DFT results

bare Pt(111) versus amorphous HfO2 with 6.7 OH per nm², initial uptake of MoO2Cl2 after the inhibitor acetylacetone (enol) (100 Pa; a layer with a one-molecule gap in each cell wherever it stays), precursor at 10 Pa | transition-state theory on optB88-vdW//r2SCAN+rVV10 (no better than guessing on published processes) (remark: r2SCAN+rVV10 missed its lab check on sticking probabilities; first steps on ideal surfaces, not a film's selectivity; one patch of a glass that a learned potential made; the limits are for a further step that takes 1 s or no time; this approach missed its lab check on selectivity; uptake on HfO2 is rough; uptake on Pt(111) may be too low) | lower limit of log10 of the uptake rate on Pt(111) over that on HfO2 (250 °C): -2.6 | upper limit of log10 of the uptake rate on Pt(111) over that on HfO2 (250 °C): 0.0